First-principles data

compound, space group, case, functional, remark, surface energy [J/m²]
Cd2HgS3, Cmc2_1, "(100) face, 6.2 Å film", DFT (r2SCAN), -, 0.44
CoPtNi2, I4/mmm, "(100) surface, 9.0 Å film", hybrid DFT (HSE06), doubtful: it includes the strain energy of another functional's geometry, 1.62
delta′-dititanium nitride, -, "(101) face, 7.4 Å film", PET-MAD-S 1.6 (machine-learned potential), -, 2.55
BaNiCu2, R-3m, "(11-20) face, 8.3 Å film", PET-OMat-S (machine-learned potential), -, 0.86
potassium nitrite, P2_1/c, "(010) face, 9.5 Å film", HSEsol, doubtful: it includes the strain energy of another functional's geometry, 0.20
La2BiTe, R-3m, "(11-20) face, 4.6 Å film", r2SCAN+D4, -, 0.87
HfTaVC2, R3m, "(11-20) face, 7.8 Å film", HSE03, doubtful: it includes the strain energy of another functional's geometry, 3.19
β-dichromium nitride, P-31m, "(10-10) face, 12.3 Å film", hybrid DFT (HSE06), doubtful: it includes the strain energy of another functional's geometry, 2.36
ZrZn3, P6_3/mmc, "(0001) face, 8.6 Å film", r2SCAN+SOC, -, 1.55
KYO2, P6_3/mmc, "(11-20) face, 8.6 Å film", r2SCAN+D3(BJ), -, 1.38
TiPdIn, P-62m, "(10-10) face, 17.6 Å film", DFT (r2SCAN), doubtful, 1.51
MoPt5Cu4, P4/mmm, "(101) face, 5.4 Å film", optPBE-vdW, doubtful: it includes the strain energy of another functional's geometry, 1.87
Lu2Zr2O7, C2/m, "(110) face, 16.3 Å film", SevenNet-0 (machine-learned potential), -, 1.11
Tl2HgGeTe4, I-42m, "(100) face, 4.2 Å film", MACE-MPA-0 (machine-learned potential), -, 0.11
osmium disilicide, Cmce, "(001) face, 10.3 Å film", HISS, doubtful: it includes the strain energy of another functional's geometry, 2.55
Ca2YAu2AgIn3, Amm2, "(010) surface, 20.3 Å film", MACE-MPA-0 (machine-learned potential), -, 0.77